Q: What does r2SCAN give for a single additional Li atom in RuSi (Pm3̄m, No. 221) (on a Si site, having kicked out the Si atom)?
A: The magnetic moment of Li is 0 μB, the relaxation volume is 19.1 Å³, the shortest Li-Si distance is 2.10 Å and the shortest Li-Ru distance is 2.37 Å.

Task: estimate the HSE06 result for a boron–magnesium defect pair (BGa–MgGa) in wurtzite GaN (lowest formation energy configuration for each q) (remark: not checked against measurements).
Answer: change in formation energy at a hydrostatic volume change of -1.5% (charge -1, Fermi level at the valence band top) -199 meV, change in formation energy at a hydrostatic volume change of +1.5% (charge -1, Fermi level at the valence band top) 187 meV, change in formation energy at -2% biaxial strain in the (001) plane (charge -1, Fermi level at the valence band top) -465 meV, change in formation energy at +2% biaxial strain in the (001) plane (charge -1, Fermi level at the valence band top) 241 meV, change in formation energy at -1% strain under uniaxial stress along [100] in the most favourable orientation (charge -1, Fermi level at the valence band top) -122 meV and change in formation energy at +1% strain under uniaxial stress along [100] in the most favourable orientation (charge -1, Fermi level at the valence band top) 17 meV

Q: What does LAK on r²SCAN geometries give for the P6₃mc phase of ZnO with 1.39% of its zinc atoms replaced by lanthanum (5.9×10²⁰ cm⁻³) (periodic neutral impurities, r2SCAN lattice of the undoped host, spin-orbit coupling neglected) (remark: not checked against measurements)?
A: The dopant scattering potential for electrons (rms matrix element times cell volume, between states 0.40 Å⁻¹ apart and 0.54 eV from the band edge) is 51 eV Å³.

Q: What does r²SCAN+rVV10 on rev-vdW-DF2 geometries give for an ordered monolayer of the phosphonic acid C18H39O3P (R-PO(OH)2 → RPO3H* + H*, R = octadecyl, H* on a surface anion) on bare monoclinic ZrO2(001) (3.73 molecules per nm², 1 per cell) (remark: this kind of calculation missed its lab check; such changes were mostly too negative; the surface may rebuild to a lower form; includes a rearrangement of the surface)?
A: The change in work function on coating (the step in the vacuum level, with no band bending) is -1.27 eV.

Task: estimate the r2SCAN result for an O atom (bonded to 3 Ga; 3.17 Å from the defect) at an O vacancy with one H 2.3 Å away (charge -1; as H on metal; the missing O was bonded to 2 Ga and 1 Zn; the metals nearest to the vacant site are Zn at 1.2 Å, Ga at 1.7 Å, Ga at 2.5 Å, Ga at 3.0 Å and Ga at 3.1 Å) in amorphous Ga-Zn oxide (Ga:Zn = 2:1) (remark: not checked against measurements; a learned potential made the glass; metals trap two of the electrons; without the cell's charged background, about 0.2 eV higher per unit of positive charge; with the core hole its sign may differ).
Answer: initial-state O 1s binding-energy shift (relative to its element's mean in the defect-free film) 0.16 eV and initial-state O 1s binding-energy shift (relative to the same atom without the defect) -0.47 eV

Q: What does r2SCAN give for non-polar orthorhombic (Pbcn) HfO2 with Ho on 6.25% of the cation sites and compensating vacancies on 1.56% of the O sites (stress-free, one quasi-random Hf30Ho2O63 cell) (remark: not checked against measurements)?
A: The energy relative to the polar Pca21 phase is 49.6 meV per formula unit.

Task: estimate the PBEsol result for SiC (F4̄3m, No. 216) (under uniaxial tension along [210], all other stress components relaxed) (remark: not checked against measurements).
Answer: engineering tensile strain at the peak stress 30 %

Task: estimate the r²SCAN on r²SCAN+rVV10 geometries result for the reaction Ta-O + H2S → Ta-SH + H-O of one molecule with one Ta-O bond in Ta₂O₅ with an amorphous structure (one bond chosen as representative, 2.02 Å long, coordination 6 O at the attacked Ta and 2 Ta at the leaving O, angle at that O 167°) (remark: not checked against measurements; a learned potential made the glass; other bonds change too; the search is unsure in glasses with a metal).
Answer: energy of the molecule beside the bond before it reacts (relative to the free gas and the empty glass) 1.38 eV

Q: What does rev-vdW-DF2 give for the band of the antisymmetric Al-N stretch of NH bonded to three Al (one mode per cell) at the reacting site after the step N-H* + Hf(NEtMe)4 → N-Hf(NEtMe)3* + HNEtMe on AlN(10-10), with one NH2 on each top Al and one H on each top N (0.9 nm² cell) (remark: the product may have lower forms)?
A: The mean length of the stretching bonds is 1.891 Å.

Q: What does ωB97M-V/SMD//B3LYP-D4 give for the third first-order saddle point for F⁻-induced rupture of the Si-N bond in a Si(OH)₃-N(CH₃)SiH₃ cluster representing SiCN, in aqueous solution (3 further explicit waters, etchant at 1 mol/L, associative path; at this point: H transfer)?
A: The Si-N Wiberg bond order (bond to the leaving group) is 0.34, the intrinsic atomic orbital charge on the central Si is 1.87 e and the intrinsic atomic orbital charge on the leaving N is -0.78 e.

Task: estimate the DD-r²SCAN result for a strontium–tantalum defect pair (SrHf–TaHf) in HfO₂ (Pca2₁, No. 29) (lowest formation energy configuration for each q) (remark: not checked against measurements).
Answer: transition level above valence band (-1/-2) 5.36 eV, pressure coefficient of the transition level's height above the valence band (-1/-2) 18 meV/GPa and pressure coefficient of the transition level's depth below the conduction band (-1/-2) -7 meV/GPa

Task: estimate the DD-PBE0 result for N-doped amorphous Ga-Zn-O (one N_O, Ga:Zn = 1:2) (O site originally coordinated by two Ga (1.86, 1.88 Å) and one Zn (1.96 Å), Fermi level at the CBM, referenced to ½N₂ and ½O₂) (remark: a learned potential made the glass; not checked against measurements, and a related check on crystals missed; one site in one model).
Answer: formation energy (charge +1) 6.64 eV and formation energy (charge -1) 2.76 eV

Q: What does r2SCAN give for a zinc–hydrogen defect pair (Zn_Ga–Hᵢ) in beta-Ga₂O₃ (C2/m, No. 12) (Ga site type: 4 × O at mean 1.84 Å, spin polarization 1 μB at q = +1 and 0 μB at q = 0) (remark: from an extrapolated curve; such barriers missed their lab check, and real ones can be far lower)?
A: The Marcus capture barrier (electron capture at charge +1) is 1.53 eV.

Q: What does optB88-vdW//rev-vdW-DF2 give for the reaction Hf(NH2)Cp2Cl2* → HfCp2(NH)Cl2* + H* on Hf/N-terminated HfN(100) (remark: the same calculation in rev-vdW-DF2 missed its lab check; an adsorbate's ring lies on the surface, and has nearly left its metal)?
A: The activation barrier from the adsorbed reactant is 0.95 eV.

Task: estimate the RPBE on r²SCAN geometries result for interstitial Mg in Ti5Si3 (P63/mcm) (remark: not checked against measurements).
Answer: solution energy (against bulk Mg) 2.68 eV

Task: estimate the B3LYP-D4/C-PCM result for the first intermediate in the aqueous cleavage of the Si-N bond of Si(CH₃)(NH₂)₂-NHSiH₃ (a cluster model of SiCN) by water (helped by NH₃) (3 further explicit waters, etchant at 1 mol/L, associative path; at this point: adduct).
Answer: Si-N distance (bond to the leaving group) 1.764 Å, Si-O distance (new bond) 1.887 Å and angle between the new bond and the bond to the leaving group 84 degrees